DFT results

## Al6P2SbAs3 (space group Cm)
DFT-r2SCAN results
remark: doubtful
electron effective mass: 0.33 m_e

## NbOBrI (space group C2, monoclinic)
DFT (LDA) results
remark: doubtful
electron effective mass: 0.57 m_e

## ordered Cs₀.₇₅K₀.₁₂₅Rb₀.₁₂₅Br₀.₅I₀.₅ (space group C2/m, monoclinic)
DFT-PBEsol results
electron effective mass: 0.36 m_e

## Na₂BiSbO₄ (space group C2, monoclinic)
DFT-r2SCAN results
electron effective mass: 0.43 m_e